Relaxed structures from a DFT study of these cases:
- the reaction Zr(OiPr)3* + F* + iPrOH(g) → Zr(OiPr)4* + HF(g) at the added Zr atom (originally bonded to 6 F) on β-ZrF4(100) with one added ZrF4 unit
- the reaction Zr(OiPr)4* → Zr(OiPr)4(g) at the added Zr atom (originally bonded to 6 F) on β-ZrF4(100) with one added ZrF4 unit
- the reaction Zr* + 4 F* → ZrF4(g) at the added Zr atom (originally bonded to 6 F) on β-ZrF4(100) with one added ZrF4 unit
- the reaction Zr* + 4 F* + 4 iPrOH(g) → Zr(OiPr)4(g) + 4 HF(g) at the added Zr atom (originally bonded to 6 F) on β-ZrF4(100) with one added ZrF4 unit
- the etch reaction ZrF4(s) + 4 iPrOH(g) → Zr(OiPr)4(g) + 4 HF(g) of bulk ZrF4 (C2/c)
- the added Zr atom (originally bonded to 6 F) carrying 3 OiPr (the surface has 3 F fewer) on β-ZrF4(100) with one added ZrF4 unit
- the added Zr atom (originally bonded to 6 F) carrying 4 OiPr (the surface has 4 F fewer) on β-ZrF4(100) with one added ZrF4 unit

They can include metastable forms and reference structures, such as a clean host or a free molecule. Learned potentials proposed many of the starting structures, and made any amorphous part.

A slab (C12F128H28O4Zr33), relaxed in r2SCAN+rVV10 with the first 54 atoms held:
205
Lattice="12.5928 0 0 3.1541 12.1914 0 0 0 35" pbc="T T F"
F 8.293 0.229 6.013
F 3.203 1.425 6
F 3.574 6.325 6.014
F 11.076 7.521 6
F 10.513 4.226 6.604
F 6.764 6.041 6.618
F 5.794 10.322 6.604
F 14.638 12.137 6.617
F 1.495 4.386 6.896
F 9.369 10.482 6.896
F 5.878 0.895 7.079
F 13.751 6.991 7.079
F 4.005 3.724 7.285
F 11.879 9.819 7.285
Zr 4.113 1.719 7.613
Zr 2.83 5.574 7.57
Zr 11.987 7.815 7.613
Zr 10.704 11.67 7.57
F 10.845 2.102 8.087
F 6.126 8.197 8.088
F 8.74 5.354 8.188
F 4.021 11.45 8.188
F 11.486 5.972 8.32
F 6.767 12.068 8.32
F 4.787 5.819 8.4
F 12.66 11.915 8.4
Zr 11.532 0.152 8.48
Zr 10.416 4.125 8.471
Zr 6.812 6.248 8.48
Zr 5.697 10.221 8.471
F 7.436 0.999 9.049
F 2.662 2.151 9
F 2.717 7.094 9.049
F 10.536 8.247 9.001
F 0.376 1.393 9.327
F 5.309 2.244 9.284
F 8.855 3.015 9.265
F 12.305 3.808 9.312
F 6.688 4.335 9.289
F 8.249 7.488 9.327
F 13.182 8.34 9.285
F 4.135 9.111 9.265
F 7.586 9.904 9.312
F 14.561 10.431 9.289
F 2.225 4.56 9.396
F 10.1 10.656 9.396
F 10.72 0.757 10.428
Zr 7.088 2.545 10.386
Zr 1.327 2.974 10.4
F 10.132 5.055 10.414
F 6.001 6.853 10.428
Zr 2.369 8.641 10.386
Zr 9.201 9.069 10.4
F 5.413 11.15 10.414
F 1.849 1.184 11.44
F 3.305 10.159 11.444
F 6.219 0.946 11.454
F 8.635 1.645 11.498
F 3.078 3.331 11.505
F 5.6 3.487 11.515
F 8.017 4.071 11.455
F 13.367 4.655 11.531
F 14.098 7.052 11.464
F 9.71 7.289 11.455
F 3.927 7.75 11.493
F 10.947 9.432 11.514
F 13.472 9.558 11.543
F 12.311 2.446 11.57
F 7.565 8.55 11.566
F 8.679 10.725 11.575
F 10.303 3.467 12.307
Zr 9.382 5.397 12.341
Zr 4.672 11.491 12.33
F 12.221 0.097 12.368
Zr 10.62 1.456 12.366
F 7.489 6.2 12.397
Zr 5.892 7.567 12.374
F 5.576 9.587 12.377
F 5.084 5.7 12.73
F 11.369 5.654 12.823
F 6.678 11.766 12.801
F 12.957 11.763 12.752
F 4.618 1.781 13.132
F 2.69 5.162 13.107
F 12.453 7.861 13.149
Zr 4.326 3.821 13.156
Zr 13.394 5.968 13.159
Zr 12.144 9.893 13.185
F 10.558 11.259 13.168
Zr 8.688 12.086 13.186
F 1.547 0.66 13.965
F 6.926 1.251 13.987
F 9.353 1.782 13.984
F 6.25 3.635 13.987
F 13.137 4.038 14.042
F 8.724 4.296 13.971
F 9.33 6.779 14.009
F 2.177 7.296 14.023
F 4.559 7.909 13.978
F 14.081 9.694 13.991
F 3.87 10.438 13.964
F 11.853 1.879 14.069
F 2.737 2.842 14.107
F 7.063 7.997 14.114
F 10.53 8.938 14.15
F 8.36 10.172 14.138
F 4.873 0.257 15.144
Zr 7.882 2.741 15.111
F 4.208 4.7 15.073
F 12.694 6.276 15.101
Zr 3.051 8.844 15.076
F 12.078 10.7 15.139
Zr 1.019 2.295 15.152
Zr 8.791 8.39 15.249
F 4.834 9.458 16.044
F 7.481 4.44 16.149
F 0.25 0.664 16.209
F 8.289 0.924 16.188
F 6.128 2.313 16.186
F 9.605 3.13 16.207
F 13.922 8.319 16.199
F 2.688 1.445 16.275
F 1.942 3.901 16.261
F 3.577 7.169 16.269
F 10.443 7.531 16.305
F 15.123 10.479 16.255
F 12.206 3.067 16.443
F 8.013 6.822 16.355
F 9.719 10.006 16.358
F 7.316 9.174 16.602
Zr 4.606 1.258 17.049
Zr 3.395 5.207 16.994
Zr 12.359 7.197 17.044
Zr 11.252 11.23 17.07
F 11.502 5.34 17.245
F 5.439 5.684 17.208
F 4.151 3.287 17.318
F 14.125 6.084 17.347
F 11.977 9.275 17.337
F 6.308 0.093 17.442
F 7.021 11.503 17.354
F 13.288 11.75 17.415
Zr 5.768 9.948 17.828
Zr 15.301 11.725 17.92
Zr 10.807 3.405 17.997
Zr 7.344 5.489 17.998
F 4.784 11.863 18.189
F 9.283 4.894 18.296
F 3.728 9.795 18.307
F 11.877 1.513 18.386
F 6.915 3.661 18.436
F 5.638 8.002 18.419
F 9.44 2.284 18.719
F 8.051 7.336 18.828
F 4.456 1.333 18.939
F 3.452 5.312 18.883
F 12.338 7.248 18.931
F 11.213 11.161 18.957
F 11.671 3.974 19.586
O 6.556 9.895 19.713
H 8.84 11.252 19.738
F 14.817 11.396 19.718
H 2.867 7.606 19.83
O 6.635 5.724 19.967
H 6.468 11.936 19.994
H 5.359 3.276 20.171
Zr 6.649 7.804 20.431
H 7.905 3.291 20.514
C 6.849 11.078 20.548
H 10.359 8.404 20.597
H 2.748 9.122 20.746
C 8.344 11.201 20.705
C 2.677 8.035 20.814
H 4.382 4.562 20.888
C 5.279 3.96 21.013
H 10.248 6.677 20.962
C 6.509 4.829 21.123
H 14.25 7.772 21.102
H 8.579 12.121 21.242
C 7.795 4.042 21.294
H 8.663 4.705 21.271
H 8.744 10.355 21.265
O 4.996 7.749 21.377
C 10.371 7.669 21.403
H 5.025 10.815 21.672
C 3.671 7.498 21.825
O 8.011 7.928 21.763
H 5.181 3.373 21.93
H 3.562 6.408 21.896
H 11.352 7.709 21.88
C 6.093 10.947 21.851
H 6.391 5.503 21.984
H 7.782 3.538 22.263
C 9.273 7.949 22.412
H 6.459 10.102 22.44
H 6.234 11.857 22.437
H 9.403 8.963 22.818
H 3.585 9.196 23.147
H 9.128 5.945 23.194
C 3.491 8.109 23.203
C 9.258 6.963 23.566
H 2.5 7.871 23.594
H 4.241 7.728 23.897
H 10.201 7.01 24.113
H 8.444 7.19 24.255

A slab (C12F128H28O4Zr33), relaxed in r2SCAN+rVV10 with the first 54 atoms held:
205
Lattice="12.5928 0 0 3.1541 12.1914 0 0 0 35" pbc="T T F"
F 8.293 0.229 6.013
F 3.203 1.425 6
F 3.574 6.325 6.014
F 11.076 7.521 6
F 10.513 4.226 6.604
F 6.764 6.041 6.618
F 5.794 10.322 6.604
F 14.638 12.137 6.617
F 1.495 4.386 6.896
F 9.369 10.482 6.896
F 5.878 0.895 7.079
F 13.751 6.991 7.079
F 4.005 3.724 7.285
F 11.879 9.819 7.285
Zr 4.113 1.719 7.613
Zr 2.83 5.574 7.57
Zr 11.987 7.815 7.613
Zr 10.704 11.67 7.57
F 10.845 2.102 8.087
F 6.126 8.197 8.088
F 8.74 5.354 8.188
F 4.021 11.45 8.188
F 11.486 5.972 8.32
F 6.767 12.068 8.32
F 4.787 5.819 8.4
F 12.66 11.915 8.4
Zr 11.532 0.152 8.48
Zr 10.416 4.125 8.471
Zr 6.812 6.248 8.48
Zr 5.697 10.221 8.471
F 7.436 0.999 9.049
F 2.662 2.151 9
F 2.717 7.094 9.049
F 10.536 8.247 9.001
F 0.376 1.393 9.327
F 5.309 2.244 9.284
F 8.855 3.015 9.265
F 12.305 3.808 9.312
F 6.688 4.335 9.289
F 8.249 7.488 9.327
F 13.182 8.34 9.285
F 4.135 9.111 9.265
F 7.586 9.904 9.312
F 14.561 10.431 9.289
F 2.225 4.56 9.396
F 10.1 10.656 9.396
F 10.72 0.757 10.428
Zr 7.088 2.545 10.386
Zr 1.327 2.974 10.4
F 10.132 5.055 10.414
F 6.001 6.853 10.428
Zr 2.369 8.641 10.386
Zr 9.201 9.069 10.4
F 5.413 11.15 10.414
F 1.846 1.183 11.442
F 6.224 0.948 11.454
F 8.639 1.646 11.49
F 3.073 3.335 11.512
F 5.602 3.485 11.519
F 8.019 4.067 11.451
F 13.373 4.654 11.53
F 14.085 7.051 11.454
F 9.704 7.293 11.455
F 3.921 7.747 11.49
F 10.961 9.43 11.506
F 3.307 10.158 11.453
F 12.308 2.446 11.572
F 7.558 8.556 11.56
F 13.49 9.558 11.564
F 8.677 10.729 11.565
F 10.307 3.475 12.321
Zr 9.382 5.392 12.339
Zr 4.667 11.49 12.336
F 12.218 0.098 12.376
Zr 10.611 1.461 12.368
F 7.489 6.198 12.385
Zr 5.892 7.563 12.37
F 5.565 9.584 12.388
F 5.08 5.695 12.724
F 12.962 11.768 12.75
F 11.377 5.671 12.807
F 6.671 11.764 12.794
F 4.608 1.779 13.117
F 2.682 5.161 13.128
F 10.565 11.267 13.141
Zr 4.32 3.818 13.162
Zr 13.398 5.976 13.157
F 12.471 7.874 13.175
Zr 12.154 9.903 13.183
Zr 8.684 12.084 13.18
F 1.531 0.668 13.967
F 6.895 1.234 14.017
F 9.314 1.784 13.97
F 6.238 3.627 13.995
F 13.119 4.02 14.019
F 8.696 4.3 13.964
F 9.346 6.759 13.996
F 2.19 7.335 13.981
F 4.569 7.894 13.977
F 3.878 10.445 14.006
F 11.823 1.878 14.078
F 2.737 2.83 14.122
F 7.078 7.99 14.095
F 10.53 8.94 14.107
F 14.089 9.745 14.057
F 8.373 10.175 14.115
F 4.811 0.246 15.129
Zr 1 2.307 15.141
Zr 7.855 2.754 15.129
F 4.2 4.688 15.073
F 12.739 6.252 15.106
Zr 3.077 8.831 15.091
F 12.052 10.718 15.129
Zr 8.816 8.382 15.212
F 4.893 9.37 16.045
F 0.184 0.658 16.188
F 8.253 0.936 16.203
F 6.098 2.286 16.207
F 9.616 3.127 16.161
F 1.902 3.928 16.234
F 7.471 4.439 16.174
F 3.552 7.134 16.246
F 13.907 8.312 16.172
F 2.599 1.438 16.313
F 8.029 6.83 16.338
F 10.48 7.536 16.256
F 9.74 9.987 16.324
F 12.199 3.05 16.476
F 7.393 9.182 16.537
F 15.251 10.34 16.497
Zr 4.553 1.216 17.036
Zr 3.38 5.183 17.005
Zr 11.218 11.236 17.049
Zr 12.368 7.207 17.05
F 11.5 5.352 17.23
F 5.403 5.667 17.199
F 4.094 3.245 17.276
F 11.981 9.298 17.35
F 13.273 11.789 17.313
F 6.246 0.027 17.417
F 14.122 6.096 17.393
F 6.894 11.497 17.365
Zr 5.847 9.738 17.864
Zr 15.217 11.831 17.911
Zr 10.764 3.443 17.977
Zr 7.326 5.593 18.013
F 9.243 4.842 18.223
F 4.625 11.54 18.182
F 6.204 7.737 18.406
F 11.9 1.552 18.473
F 6.842 3.78 18.458
F 4.106 9.171 18.517
F 9.444 2.222 18.635
F 4.484 1.344 18.927
F 3.44 5.216 18.896
F 8.514 7.219 18.862
F 12.292 7.255 18.935
F 11.261 11.25 18.938
F 11.574 3.999 19.6
F 14.844 11.131 19.623
O 6.816 9.827 19.687
H 6.599 11.873 19.777
O 6.87 5.785 20.047
H 9.005 11.315 19.988
H 5.451 3.402 20.278
H 8.012 3.266 20.429
H 3.518 7.076 20.524
Zr 7.221 7.836 20.491
H 10.784 9.247 20.489
C 6.911 11.087 20.461
H 10.354 6.826 20.793
C 8.349 11.309 20.857
H 4.61 4.769 21.018
C 5.458 4.094 21.118
H 3.29 8.727 21.119
C 7.992 3.983 21.248
H 8.903 4.585 21.215
C 6.76 4.863 21.181
H 5.286 0.088 21.347
H 4.944 10.785 21.304
C 3.38 7.681 21.42
H 12.073 8.489 21.416
C 11.015 8.756 21.435
C 10.17 7.514 21.628
O 8.781 7.868 21.597
H 8.683 10.534 21.551
C 5.955 11.039 21.631
O 5.759 7.833 21.728
H 2.445 7.377 21.896
H 5.342 3.524 22.043
H 6.744 5.514 22.064
H 5.927 12.025 22.098
H 7.988 3.432 22.191
H 10.846 9.465 22.249
C 4.543 7.501 22.379
H 6.272 10.31 22.378
H 4.614 6.442 22.665
C 10.458 6.812 22.941
H 11.496 6.475 22.965
H 9.812 5.942 23.067
H 4.259 9.387 23.391
C 4.396 8.334 23.641
H 10.29 7.493 23.778
H 3.524 8.003 24.208
H 5.279 8.235 24.273

A slab (C12F128H28O4Zr33), relaxed in r2SCAN+rVV10 with the first 54 atoms held:
205
Lattice="12.5928 0 0 3.1541 12.1914 0 0 0 35" pbc="T T F"
F 8.293 0.229 6.013
F 3.203 1.425 6
F 3.574 6.325 6.014
F 11.076 7.521 6
F 10.513 4.226 6.604
F 6.764 6.041 6.618
F 5.794 10.322 6.604
F 14.638 12.137 6.617
F 1.495 4.386 6.896
F 9.369 10.482 6.896
F 5.878 0.895 7.079
F 13.751 6.991 7.079
F 4.005 3.724 7.285
F 11.879 9.819 7.285
Zr 4.113 1.719 7.613
Zr 2.83 5.574 7.57
Zr 11.987 7.815 7.613
Zr 10.704 11.67 7.57
F 10.845 2.102 8.087
F 6.126 8.197 8.088
F 8.74 5.354 8.188
F 4.021 11.45 8.188
F 11.486 5.972 8.32
F 6.767 12.068 8.32
F 4.787 5.819 8.4
F 12.66 11.915 8.4
Zr 11.532 0.152 8.48
Zr 10.416 4.125 8.471
Zr 6.812 6.248 8.48
Zr 5.697 10.221 8.471
F 7.436 0.999 9.049
F 2.662 2.151 9
F 2.717 7.094 9.049
F 10.536 8.247 9.001
F 0.376 1.393 9.327
F 5.309 2.244 9.284
F 8.855 3.015 9.265
F 12.305 3.808 9.312
F 6.688 4.335 9.289
F 8.249 7.488 9.327
F 13.182 8.34 9.285
F 4.135 9.111 9.265
F 7.586 9.904 9.312
F 14.561 10.431 9.289
F 2.225 4.56 9.396
F 10.1 10.656 9.396
F 10.72 0.757 10.428
Zr 7.088 2.545 10.386
Zr 1.327 2.974 10.4
F 10.132 5.055 10.414
F 6.001 6.853 10.428
Zr 2.369 8.641 10.386
Zr 9.201 9.069 10.4
F 5.413 11.15 10.414
F 1.845 1.181 11.441
F 6.225 0.948 11.453
F 8.639 1.646 11.49
F 3.072 3.333 11.512
F 5.601 3.486 11.519
F 8.019 4.067 11.45
F 13.371 4.655 11.528
F 14.084 7.052 11.453
F 9.704 7.293 11.456
F 3.921 7.747 11.491
F 10.962 9.43 11.505
F 3.307 10.157 11.455
F 12.309 2.445 11.572
F 7.558 8.556 11.561
F 13.49 9.558 11.564
F 8.678 10.729 11.565
F 10.308 3.475 12.32
Zr 9.382 5.392 12.339
Zr 4.667 11.49 12.336
F 12.218 0.097 12.377
Zr 10.611 1.461 12.368
F 7.489 6.198 12.385
Zr 5.892 7.563 12.37
F 5.565 9.584 12.388
F 5.08 5.695 12.725
F 11.377 5.672 12.808
F 6.67 11.762 12.794
F 12.962 11.768 12.75
F 4.607 1.778 13.114
F 2.683 5.16 13.123
F 10.566 11.268 13.141
Zr 4.32 3.818 13.162
Zr 13.398 5.976 13.157
F 12.473 7.875 13.177
Zr 12.154 9.903 13.183
Zr 8.684 12.085 13.179
F 1.532 0.67 13.965
F 6.894 1.235 14.017
F 9.314 1.785 13.97
F 6.234 3.626 13.995
F 13.122 4.018 14.015
F 8.696 4.297 13.96
F 9.344 6.757 13.997
F 2.193 7.334 13.98
F 4.571 7.895 13.981
F 3.883 10.445 14.012
F 11.823 1.878 14.077
F 2.741 2.83 14.127
F 7.078 7.989 14.096
F 10.528 8.94 14.103
F 14.092 9.747 14.057
F 8.372 10.177 14.115
F 4.809 0.247 15.128
Zr 1 2.306 15.14
Zr 7.854 2.755 15.13
F 4.196 4.694 15.071
F 12.743 6.25 15.104
Zr 3.077 8.83 15.093
F 12.053 10.716 15.129
Zr 8.816 8.383 15.212
F 4.888 9.361 16.06
F 0.182 0.654 16.183
F 8.254 0.935 16.202
F 6.101 2.286 16.209
F 9.609 3.127 16.165
F 1.897 3.928 16.236
F 7.467 4.45 16.16
F 13.906 8.311 16.169
F 2.596 1.435 16.314
F 8.035 6.836 16.348
F 3.552 7.134 16.252
F 10.482 7.537 16.252
F 9.742 9.985 16.324
F 12.194 3.049 16.467
F 7.392 9.186 16.533
F 15.252 10.332 16.511
Zr 4.552 1.215 17.034
Zr 3.376 5.182 17.005
Zr 12.367 7.207 17.05
Zr 11.219 11.236 17.049
F 11.504 5.35 17.216
F 5.401 5.648 17.205
F 4.093 3.242 17.268
F 13.275 11.791 17.312
F 6.247 0.025 17.414
F 14.121 6.099 17.397
F 11.984 9.298 17.35
F 6.897 11.497 17.371
Zr 5.851 9.738 17.871
Zr 15.217 11.837 17.911
Zr 10.768 3.45 17.975
Zr 7.327 5.587 18.012
F 9.255 4.857 18.216
F 4.625 11.538 18.177
F 6.898 3.758 18.447
F 6.198 7.729 18.392
F 11.899 1.561 18.462
F 9.449 2.235 18.649
F 4.123 9.173 18.562
F 4.492 1.348 18.925
F 3.429 5.207 18.895
F 8.494 7.198 18.891
F 12.272 7.248 18.933
F 11.266 11.249 18.938
F 11.587 4.008 19.592
F 14.849 11.158 19.631
O 6.833 9.806 19.686
H 6.662 11.856 19.748
O 6.79 5.766 20.033
H 9.054 11.239 19.987
H 5.659 3.184 20.262
C 6.95 11.072 20.445
H 8.153 3.377 20.468
Zr 7.157 7.804 20.502
H 10.703 9.137 20.47
H 4.614 4.486 20.839
H 3.429 6.834 20.809
C 8.389 11.269 20.849
H 10.273 6.737 20.891
C 5.518 3.92 21.049
C 6.719 4.832 21.166
H 5.345 0.056 21.318
C 8.031 4.083 21.288
H 8.879 4.771 21.296
H 4.97 10.857 21.279
H 11.988 8.421 21.436
C 10.931 8.694 21.439
O 8.694 7.81 21.643
H 8.696 10.502 21.564
C 5.987 11.071 21.609
C 10.085 7.463 21.693
O 5.661 7.938 21.689
C 3.493 6.913 21.894
H 3.947 8.999 21.932
H 5.386 3.397 22
H 6.587 5.48 22.042
H 5.996 12.062 22.067
H 8.042 3.524 22.226
H 10.765 9.442 22.218
H 3.881 5.974 22.291
H 2.487 7.06 22.291
C 4.39 8.066 22.302
H 6.273 10.338 22.364
C 10.374 6.829 23.039
H 11.413 6.498 23.083
H 9.73 5.965 23.211
H 10.202 7.553 23.839
C 4.569 8.154 23.806
H 5.208 8.995 24.078
H 5.029 7.237 24.181
H 3.602 8.282 24.297

A slab (C12F128H28O4Zr33), relaxed in r2SCAN+rVV10 with the first 54 atoms held:
205
Lattice="12.5928 0 0 3.1541 12.1914 0 0 0 35" pbc="T T F"
F 8.293 0.229 6.013
F 3.203 1.425 6
F 3.574 6.325 6.014
F 11.076 7.521 6
F 10.513 4.226 6.604
F 6.764 6.041 6.618
F 5.794 10.322 6.604
F 14.638 12.137 6.617
F 1.495 4.386 6.896
F 9.369 10.482 6.896
F 5.878 0.895 7.079
F 13.751 6.991 7.079
F 4.005 3.724 7.285
F 11.879 9.819 7.285
Zr 4.113 1.719 7.613
Zr 2.83 5.574 7.57
Zr 11.987 7.815 7.613
Zr 10.704 11.67 7.57
F 10.845 2.102 8.087
F 6.126 8.197 8.088
F 8.74 5.354 8.188
F 4.021 11.45 8.188
F 11.486 5.972 8.32
F 6.767 12.068 8.32
F 4.787 5.819 8.4
F 12.66 11.915 8.4
Zr 11.532 0.152 8.48
Zr 10.416 4.125 8.471
Zr 6.812 6.248 8.48
Zr 5.697 10.221 8.471
F 7.436 0.999 9.049
F 2.662 2.151 9
F 2.717 7.094 9.049
F 10.536 8.247 9.001
F 0.376 1.393 9.327
F 5.309 2.244 9.284
F 8.855 3.015 9.265
F 12.305 3.808 9.312
F 6.688 4.335 9.289
F 8.249 7.488 9.327
F 13.182 8.34 9.285
F 4.135 9.111 9.265
F 7.586 9.904 9.312
F 14.561 10.431 9.289
F 2.225 4.56 9.396
F 10.1 10.656 9.396
F 10.72 0.757 10.428
Zr 7.088 2.545 10.386
Zr 1.327 2.974 10.4
F 10.132 5.055 10.414
F 6.001 6.853 10.428
Zr 2.369 8.641 10.386
Zr 9.201 9.069 10.4
F 5.413 11.15 10.414
F 1.846 1.183 11.442
F 6.226 0.948 11.455
F 8.64 1.646 11.489
F 3.072 3.336 11.514
F 5.603 3.486 11.52
F 8.019 4.067 11.452
F 13.374 4.655 11.528
F 14.084 7.05 11.451
F 9.704 7.292 11.455
F 3.921 7.747 11.49
F 10.962 9.429 11.505
F 3.306 10.159 11.453
F 12.308 2.447 11.572
F 7.557 8.557 11.56
F 13.49 9.556 11.565
F 8.677 10.728 11.565
F 10.306 3.475 12.323
Zr 9.382 5.391 12.34
Zr 4.667 11.491 12.335
F 12.218 0.099 12.376
Zr 10.61 1.461 12.369
F 7.489 6.197 12.384
Zr 5.892 7.563 12.369
F 5.565 9.585 12.387
F 5.08 5.695 12.724
F 12.962 11.768 12.748
F 11.378 5.671 12.806
F 6.67 11.764 12.793
F 4.611 1.779 13.114
F 2.683 5.159 13.132
F 10.565 11.268 13.136
Zr 4.323 3.818 13.164
Zr 13.399 5.975 13.154
F 12.472 7.874 13.178
Zr 12.153 9.904 13.183
Zr 8.684 12.084 13.18
F 1.532 0.67 13.967
F 6.894 1.229 14.026
F 9.311 1.782 13.97
F 6.241 3.625 13.998
F 13.12 4.016 14.013
F 8.695 4.299 13.967
F 9.347 6.757 13.994
F 2.191 7.338 13.972
F 4.57 7.895 13.976
F 3.876 10.447 14.005
F 11.821 1.879 14.079
F 2.743 2.827 14.126
F 7.079 7.989 14.093
F 10.527 8.94 14.104
F 14.087 9.749 14.057
F 8.373 10.176 14.117
F 4.802 0.249 15.127
Zr 1.001 2.309 15.14
Zr 7.856 2.752 15.136
F 4.209 4.69 15.073
F 12.74 6.245 15.104
Zr 3.076 8.831 15.087
F 12.045 10.722 15.129
Zr 8.816 8.378 15.211
F 4.89 9.372 16.041
F 0.177 0.657 16.186
F 8.254 0.936 16.213
F 6.097 2.285 16.211
F 9.626 3.122 16.159
F 1.907 3.933 16.226
F 7.482 4.429 16.194
F 3.554 7.134 16.239
F 10.481 7.529 16.249
F 13.907 8.308 16.162
F 2.591 1.44 16.321
F 8.031 6.825 16.337
F 9.735 9.979 16.326
F 12.205 3.053 16.479
F 7.389 9.175 16.535
F 15.244 10.336 16.498
Zr 4.549 1.216 17.033
Zr 3.386 5.186 17.005
Zr 12.372 7.206 17.043
Zr 11.209 11.229 17.054
F 11.499 5.355 17.241
F 5.409 5.679 17.209
F 4.093 3.247 17.276
F 11.982 9.294 17.333
F 13.26 11.779 17.336
F 6.239 0.022 17.409
F 14.125 6.094 17.385
F 6.888 11.496 17.36
Zr 5.847 9.728 17.861
Zr 15.212 11.829 17.907
Zr 10.768 3.439 17.978
Zr 7.336 5.605 18.03
F 9.246 4.835 18.239
F 4.617 11.519 18.173
F 6.23 7.732 18.426
F 11.903 1.548 18.473
F 6.815 3.803 18.476
F 4.115 9.14 18.513
F 9.446 2.217 18.635
F 8.548 7.245 18.845
F 4.496 1.349 18.924
F 3.436 5.224 18.895
F 12.321 7.277 18.928
F 11.224 11.206 18.944
F 11.6 3.979 19.594
F 14.862 11.125 19.622
O 6.804 9.841 19.688
H 6.587 11.888 19.718
O 6.968 5.796 20.081
H 8.968 11.315 20.155
H 5.389 3.488 20.277
H 7.931 3.204 20.42
C 6.835 11.117 20.443
Zr 7.289 7.871 20.494
H 10.58 8.496 20.476
H 3.64 7.076 20.558
H 10.386 6.058 20.702
H 4.63 4.918 20.984
C 8.232 11.356 20.959
C 5.427 4.188 21.11
H 4.797 10.852 21.115
C 6.778 4.862 21.198
H 3.391 8.716 21.173
C 7.937 3.888 21.267
H 8.892 4.415 21.296
H 5.126 0.16 21.402
C 10.784 6.643 21.531
H 11.871 6.6 21.465
C 3.493 7.667 21.463
O 8.872 8.091 21.544
C 10.304 8.078 21.451
C 5.781 11.092 21.524
H 8.493 10.619 21.721
O 5.87 7.839 21.783
H 2.56 7.347 21.931
H 5.248 3.638 22.037
H 5.728 12.081 21.983
H 6.8 5.499 22.091
H 7.851 3.303 22.185
H 6.026 10.363 22.296
C 4.653 7.489 22.425
H 10.465 6.195 22.475
H 11.97 8.951 22.483
H 10.533 9.974 22.469
C 10.881 8.945 22.553
H 4.733 6.429 22.699
H 10.594 8.553 23.531
H 4.331 9.358 23.462
C 4.488 8.303 23.696
H 3.62 7.947 24.253
H 5.369 8.21 24.333
